DFT results

[LAK on r2SCAN geometries] low-density amorphous InGaZnO4 (4.75 g/cm³), O atom (neighbours Zn at 1.85 Å (which has 3 O), Ga at 1.89 Å (4 O), In at 2.12 Å (3 O); 2.71 Å from the defect) at an O vacancy holding one H (charge +1; as H on metal; the missing O was bonded to 2 In and 1 Zn; nearest metals In at 2.1 Å, Zn at 2.5 Å, In at 2.6 Å, Zn at 2.9 Å and Zn at 3.7 Å) (remark: such values missed their lab check; a learned potential made the glass): electric quadrupole coupling constant C_Q of the O-17 nucleus = 4.31 MHz, electric-field-gradient (EFG) asymmetry η = 0.85